First-principles data

ωB97M-V//r²SCAN+rVV10 run on Mo(NtBu)2(NMe2)2 adsorbed on α-cristobalite SiO2(101) with 4.9 single silanols per nm², coverage 0.61 per nm², intact (remark: the same calculation in r2SCAN+rVV10 missed its lab check) finished: adsorption energy (negative if bound) = -1.17 eV
r²SCAN run on a-InGaZnO4, Ga atom (bonded to 5 O at 1.82 to 2.04 Å), quenched structure 5, no defects (remark: such values missed their lab check; a learned potential made the glass; the sign means little, as η is near 1) finished: quadrupole coupling C_Q of ⁷¹Ga = -8.8 MHz, field-gradient asymmetry η = 0.99